| crystal | symmetry | system | functional | remark | result |
|---|---|---|---|---|---|
| free-standing HfO2 slab (parent phase: polar orthorhombic Pca21, orientation: (001), cation layers: 6) | - | polar c axis, 1×2 supercell, 2 OH⁻ adsorbed on the positive surface and as many H⁺ on the negative, 1 Be substituting for Hf and 1 O vacancy, all per 52 Å² cell, dopants in the central layers | LDA on r²SCAN+rVV10 geometries | not checked against measurements; includes a rearrangement of a face | solution energy (taking up wurtzite BeO and giving off monoclinic HfO2) 1.565 eV per Be |
| AlAs | F-43m | recoiling As atom, bonded to 4 Al, 144-atom cell at 0 K, kicked about 3° off [100], 52° from pointing at a bonded neighbour, on a line that passes 1.9 Å from the Al atom 4.3 Å ahead, one trajectory after a recoil of 13.1 eV | PBEsol on r²SCAN geometries | not checked against measurements | energy stored in the relaxed damage 4.80 eV |
| Ge_2Si≡Ge• centre near the interface of SiO2 on relaxed Si0.25Ge0.75(001) | - | 0.5 Å into the Si0.25Ge0.75 from interface 2, total charge 0, reaction: Ge• + HF → Ge-F + H | r²SCAN | one path at one site in one model; not checked against measurements | reaction energy (final less initial state) 1.43 eV |
| short-circuited SrRuO3/PbTiO3/SrRuO3 (001) capacitor with a tetragonal P4mm film and RuO2-terminated electrodes | - | PbO-terminated, 17 cation planes, SrRuO3 cubic perovskite electrodes strained to the film, abrupt single domain, full Ca substitution in the top terminal plane, P toward the top interface, planes numbered from the bottom | r²SCAN+rVV10 | not checked against measurements | out-of-plane polar cation-anion offset in cation plane 1 0.28 Å; out-of-plane polar cation-anion offset in cation plane 2 0.21 Å; out-of-plane polar cation-anion offset in cation plane 3 0.28 Å; out-of-plane polar cation-anion offset in cation plane 4 0.23 Å; out-of-plane polar cation-anion offset in cation plane 5 0.28 Å; out-of-plane polar cation-anion offset in cation plane 6 0.23 Å |
| CoFe intermetallic | Pm-3m, cubic | shear plane (110), shear direction [001], remaining stresses zero | PBEsol | past the first instability in PBEsol | shortest Co-Fe distance (among the unstrained crystal's neighbours, at the highest stress) 2.3 Å; longest Co-Fe distance (among the unstrained crystal's neighbours, at the highest stress) 2.80 Å; shortest Co-Co distance (among the unstrained crystal's neighbours, at the highest stress) 2.65 Å; longest Co-Co distance (among the unstrained crystal's neighbours, at the highest stress) 2.97 Å; shortest Fe-Fe distance (among the unstrained crystal's neighbours, at the highest stress) 2.65 Å; longest Fe-Fe distance (among the unstrained crystal's neighbours, at the highest stress) 2.97 Å |
| Cu | Fm-3m, cubic | interstitial C paired with Ni substituting for Cu, 108-atom host supercell | r²SCAN | not checked against measurements | binding energy (of the most stable configuration found, positive if they attract) 0.527 eV |
| titanium-doped HfO2 in the polar Pca2_1 phase, Ti on 6.25% of cation sites | - | ε = +2% (biaxial), (001) film, Hf30Ti2O64 SQS supercell, uniform P reversal, oxygen moving across the cation planes via a Pbcm structure | PBEsol | the same calculation in r2SCAN+rVV10 missed its lab check; real films switch at far lower fields | intrinsic coercive field from the path's steepest slope (forward) 16.6 MV/cm; intrinsic coercive field from the path's steepest slope (backward) 16.5 MV/cm |
| amorphous In-Ga-Zn oxide (In:Ga:Zn = 1:2:1) | - | In atom (neighbours O at 2.04, 2.12, 2.15, 2.16, 2.21 and 2.61 Å; nearest metal Ga at 3.03 Å; 4.93 Å from the defect) at an O vacancy holding one H (charge 0; as H on metal; the missing O was bonded to 2 Ga and 1 Zn; nearest metals Zn at 1.7 Å, Ga at 1.9 Å, Ga at 1.9 Å, Ga at 3.1 Å and Zn at 3.3 Å) | HSE06 on r²SCAN geometries | not checked against measurements; a learned potential made the glass; it may ionize in a larger cell; this method's Ga and In couplings were 30 to 70% too small in two measured radicals; the isotropic part lacks core polarization; this form is never the stable one in HSE06 | isotropic ¹¹⁵In hyperfine coupling 212 MHz; principal ¹¹⁵In hyperfine value (smallest in size) 207 MHz; principal ¹¹⁵In hyperfine value (middle in size) 207 MHz; principal ¹¹⁵In hyperfine value (largest in size) 220 MHz |
| hydrolysis of the Si–C bond in SiF3-CH2Si(OH)3 (a cluster model of SiC or SiCO) by water in aqueous solution | - | microsolvated by 3 additional waters, in pure water, associative channel, not the lowest located | ωB97M-V/SMD//B3LYP-D4 | this method missed its lab check | Gibbs energy barrier at 25 °C (largest rise from the reactants or any minimum reached first) 156.0 kJ/mol |
| wurtzite GaN | P63mc | S on N's site next to a vacancy of Ga, net spin 1 μB at charge -1 and 0 μB at charge -2 | r²SCAN | such energies were too low in their lab check | vertical emission energy if radiative (electron capture at charge -1) 0.44 eV; vertical photoionization energy (electron release from charge -2) 1.31 eV; vertical emission energy if radiative (hole capture at charge -2) 1.05 eV; vertical photoionization energy (hole release from charge -1) 1.93 eV |
| monoclinic HfO2 | - | Ti_{Hf}-Si_{Hf}, charge -1, C1 symmetry, atom: the defect's Si, with 4 O and 1 Ti as neighbours | r²SCAN | - | single-atom (Einstein) wavenumber (stiffest axis, with all other atoms held) 634 cm-1; single-atom (Einstein) wavenumber (middle axis, with all other atoms held) 623 cm-1; single-atom (Einstein) wavenumber (softest axis, with all other atoms held) 504 cm-1 |
| amorphous In-Ga-Zn-O (In:Ga:Zn = 3:2:1) | - | O atom (bonded to 1 In and 2 Ga at 1.85 to 2.27 Å), pristine, quenched model 7 | r²SCAN with semicore states | such values missed their lab check; a learned potential made the glass | quadrupole coupling C_Q of ¹⁷O 2.87 MHz |
| InP (indium phosphide) | - | H_{i}-N_{P}, defect charge 0, point group C3v | RPBE at r²SCAN's lattice | - | bond length H-N (at the defect, 64-site cell, one k-point) 1.042 Å |
| Al-site-doped AlN (P63mc, [Ge]/([Ge]+[Al]) = 2.78%, N_Ge = 1.3×10²¹ cm⁻³) | - | neutral dopants in a periodic supercell, undoped r2SCAN lattice parameters, without SOC | HSE06 on r²SCAN geometries | not checked against measurements | calculated mean energy of the minority-spin impurity band in the gap (above the valence band edge) 5.49 eV; calculated bottom of the minority-spin impurity band in the gap (above the valence band edge) 5.12 eV; calculated top of the minority-spin impurity band in the gap (above the valence band edge) 5.60 eV; filling of the minority-spin impurity band in the gap 0.0 %; share on Ge of the minority-spin impurity band in the gap 33 %; share on Ge's neighbors of the minority-spin impurity band in the gap 42 % |
| aqueous Si(OH)2F-OSiH3 + H3PO4 reaction (Si–O cleavage, SiO2 cluster model) | - | 4 extra explicit H2O, [etchant] = 1 M, associative pathway | PBE0-D3(BJ)/SMD//B3LYP-D4 | this method missed its lab check; the change with temperature is unreliable | log10 of the Eyring rate per bond in s⁻¹ (80 °C, 1 mol/L of etchant) 2.3; log10 of the Eyring rate per bond in s⁻¹ (160 °C, 1 mol/L of etchant) 2.3 |
| slab model of the tetragonal Hf0.5Zr0.5O2 (100) surface (P42/nmc, free-standing, 8 cation layers) | - | Miller indices referred to a 3.6 × 3.6 × 5.2 Å cell, alternating Hf and Zr planes, under -3% biaxial strain, clean surfaces | r²SCAN+rVV10 | not checked against measurements; the film left that phase as it relaxed, and what it became depends on the search | magnitude of the difference between its faces' vacuum levels 0.00 eV |
| amorphous Al2O3 sandwiched between TiN(001) electrodes with 5.2 additional O atoms/nm² | - | Al atom (bonded to 4 O at 1.73 to 1.98 Å; 2.1 Å from the defect's centre; 3.6 Å into the amorphous Al2O3 from the electrode's outer plane) at an O vacancy (2.1 Å into the amorphous Al2O3 from the electrode's outer plane) in a stack | r²SCAN ΔSCF | atoms' shifts narrowly missed their lab check; one small model of the interface; the stack has a lower, rebuilt form; the frozen core made Al's shifts 12% off in test molecules | core-level Al 2p binding-energy shift (relative to the same atom without the defect) 0.97 eV |
| clean (010) face of orthorhombic NiSi (Pnma, shortest axis b) | - | surface Ni atom (bonded to 4 Si, and to C of the adsorbate; 0.1 Å above the adsorbate-free surface's top heavy atom) beside intact adsorbed CpH, at a coverage of 0.89/nm² | RPBE ΔSCF on r²SCAN+rVV10 geometries | its lab check passed, but had no case like this; the thin slab distorts; the surface is metastable, as it has a lower form; its calibration, in a metal, may not carry over | core-level Ni 2p3/2 binding energy (from the Fermi level, calibrated to one measured line) 852.88 eV |
| dissociation of adsorbed SiI3CH3 into adsorbed SiI2CH3 and I on the Si/Ti-terminated Ti5Si3(0001) surface | - | - | rev-vdW-DF2 | the program warned about an electronic state; it probably has a faster way to split; DFT didn't follow the whole path | Si-I distance in the transition state (breaking bond) 2.55 Å; magnitude of the transition state's imaginary frequency (rigid slab) 116 cm-1; net Bader charge on the adsorbate in the transition state -0.30 e; zero-point correction to the forward barrier -0.01 eV |
| MgO (magnesium oxide) | - | Fe_{Mg} center, charge +2, spin 2, about D4h symmetry, nucleus: Mg with 6 O at 2.06 to 2.16 Å, 4.25 Å from the atom with the most spin, mean of 2 alike | DD-PBE0 on HSE06 geometries | - | quadrupole coupling eQVzz/h of ²⁵Mg 2.06 MHz; net spin on the atom (in its Voronoi cell) 0.005 electrons |
| RhF6 + Ga(CH3)3 → Rh(CH3)F5 + Ga(CH3)2F (gas-phase ligand exchange) | - | - | transition-state theory with Eckart tunneling on ωB97M-V//ωB97X-D3(BJ) | not checked against measurements; in ωB97M-V at 300 °C it's limited by collisions, so only an upper bound; one step's saddle wasn't found in DFT; overstated, as the saddle lies below the reactants; the pair may be trapped as a complex | log10 of the reaction probability per collision (100 °C, high-pressure limit) 0.0; log10 of the reaction probability per collision (200 °C, high-pressure limit) 0.0; log10 of the reaction probability per collision (300 °C, high-pressure limit) 0.0; log10 of the reaction probability per collision (400 °C, high-pressure limit) 0.0 |
| 4H-SiC | - | P_{C}-Be_{Si}, 4H polytype, charge 0, spin 1/2, on the hexagonal site of Si and the quasi-cubic site of C, about C1 symmetry, nucleus: C with 4 Si at 1.88 to 1.90 Å, 5.97 Å from the atom with the most spin | HSE06 | - | isotropic ¹³C hyperfine coupling a 10.8 MHz; axial ¹³C hyperfine coupling b (A∥ = a + 2b) 4.57 MHz; net spin on the atom (in its Voronoi cell) 0.042 electrons; net s spin on the atom (in its PAW sphere) 0.002 electrons; net p spin on the atom (in its PAW sphere) 0.025 electrons |
| ZrC (zirconium carbide) | Fm-3m, cubic | Sb_{Zr} center | optB86b-vdW on r²SCAN geometries | not checked against measurements | solution energy (against bulk Sb and bulk Zr) 6.58 eV |
| amorphous Ga-Zn-O with Ga:Zn = 1:5 | - | O atom (bonded to 2 Ga and 1 Zn; 2.86 Å from the defect) at interstitial H (charge -1; as H on metal; nearest metals Zn at 1.7 Å, Zn at 1.8 Å, Zn at 2.9 Å, Zn at 3.0 Å and Ga at 3.1 Å) | r²SCAN | such values missed their lab check; a learned potential made the glass; usually not the lowest form at this charge | quadrupole coupling C_Q of ¹⁷O 5.47 MHz; field-gradient asymmetry η 0.48 |
| beta-Ga2O3 | C2/m | Ca on Ga's site next to Ge on Ga's site, in its lowest form at each charge | HSE06 | not checked against measurements | lowest principal value of the elastic dipole (positive if it expands the crystal) (charge 0) 10.2 eV; middle principal value of the elastic dipole (positive if it expands the crystal) (charge 0) 13.1 eV; highest principal value of the elastic dipole (positive if it expands the crystal) (charge 0) 15.5 eV |
| Y2Si2O7 in non-crystalline form | - | one N2 molecule, at one cell's bottleneck, in a ring of 4 Y, 2 Si and 6 O atoms, centred 1.15 Å from the nearest atom of the undisturbed glass, closest contact N to O 2.32 Å | r²SCAN+rVV10 | a learned potential made the glass; bonds of the glass change; a lower path may be missing | length of the hop over the barrier 5.6 Å; largest net move of an atom of the glass in the hop over the barrier 0.5 Å; barrier of that single hop from its shallower side (at coarser settings) 1.82 eV; barrier of that single hop from its deeper side (at coarser settings) 2.37 eV |
| amorphous In-Ga-O with In:Ga = 1:2 | - | H atom (neighbours Ga at 1.72 Å (which has 4 O), In at 1.93 Å (5 O); nearest O at 2.49 and 2.56 Å) at interstitial H (charge -1; as H on metal; nearest metals Ga at 1.7 Å, In at 1.9 Å, Ga at 3.0 Å, Ga at 3.3 Å and In at 3.3 Å) | LAK on r²SCAN geometries | such values missed their lab check, which had only other elements; a learned potential made the glass; usually not the lowest form at this charge | quadrupole coupling C_Q of ²H 0.065 MHz; field-gradient asymmetry η 0.22 |
| alpha-Al2O3 | R-3c | interstitial Co, charge +1, spin 1, about S6 symmetry, nucleus: O with 4 Al at 1.88 to 2.03 Å and 1 Co at 2.05 Å, 2.05 Å from the atom with the most spin, mean of 6 alike | HSE06 | - | net p spin on the atom (in its PAW sphere) 0.023 electrons |
| bare Ir(111) slab | - | surface Ir atom (bonded to 9 Ir, and to Ta of the adsorbate; 0.1 Å above the adsorbate-free surface's top heavy atom) beside intact adsorbed Ta(NtBu)(NEt2)3, at a coverage of 0.63/nm² | r²SCAN on r²SCAN+rVV10 geometries | - | Bader charge of Ir (ground state) -0.39 e; Bader charge of Ir (with the core hole, counting its charge) -0.51 e |
| gaseous Ga2(tmeda)(Me)6 | - | from the P21/c structure with 2 formula units per primitive unit cell | rev-vdW-DF2 | - | lowest harmonic wavenumber 11 cm-1 |
| AlN (aluminum nitride) | - | V_{N}-Ge_{Al}, net spin moment: 1 μB for charge +1, 0 μB for charge 0 | DD-r²SCAN + one-dimensional multiphonon theory with HSE06 coupling | other routes probably dominate; such values missed their lab check badly, and real capture can be far faster | direct multiphonon capture cross-section at 300 K (electron capture at charge +1) 2.8e-21 cm² |
| PdSi (palladium silicide) | Pnma, orthorhombic | unsupported (010) film with a thickness of 0.17 nm, made, conduction along [100] at 300 K, thickness of 1 atomic plane | PBEsol on rescaled r²SCAN geometries | not checked against measurements; as cut, the layer is separate chains rather than a bonded sheet; partly reconstructed from the ideal cut | ballistic conductance per width (Fermi level shifted by -0.2 eV) 2.85 G₀/nm; ballistic conductance per width (Fermi level shifted by -0.1 eV) 2.62 G₀/nm; ballistic conductance per width (Fermi level shifted by +0.1 eV) 1.68 G₀/nm; ballistic conductance per width (Fermi level shifted by +0.2 eV) 1.33 G₀/nm |